Within transition-state theory on r²SCAN+rVV10 (no better than guessing on published processes), the initial uptake of dimethylbis(methylcyclopentadienyl)hafnium with no inhibitor on dimerized Si(100) (2×1) with one Si-H bond on every dimer atom vs. a-SiO2 with [OH] = 4.1 nm⁻² (10 Pa precursor partial pressure) (remark: this method missed its lab check on sticking probabilities; first steps on ideal surfaces, not a film's selectivity; one patch of a glass that a learned potential made; the slab has a lower form; this approach missed its lab check on selectivity) is found to have a log10 of the uptake rate on H-terminated Si over that on SiO2 (150 °C) of -11.9, a log10 of the uptake rate on H-terminated Si over that on SiO2 (250 °C) of -9.6 and a log10 of the uptake rate on H-terminated Si over that on SiO2 (350 °C) of -8.0.